DFT results

Compound; Space group; System; Functional; Remark; Result
KMnF3; I4/mcm; -; PBEsol+DMFT; not the ground state; "maximum dynamically screened moment of a d shell in the paramagnetic state 4.911 μ_B; largest instantaneous d-shell moment m_inst 4.920 μ_B"
cubic argon (Ar); Fm-3m; at 4.5 GPa; revTPSS; -; harmonic average of the effective mass of holes over crystal directions 1.656 m0
monoclinic Mo₂ReS₄Se₂; Cm; +0.75% biaxial strain in the (001) plane; r2SCAN+D3(BJ); doubtful: the average over energy may be far from the value at the Fermi level itself, and can even change the other way; DOS within ~0.2 eV of EF 0.550 states/eV per atom
rhombohedral Al₄P₃As; R3m; -; DFT-LDA; without LO-TO splitting; highest phonon wavenumber at q = 0 (without LO–TO splitting) 463 cm⁻¹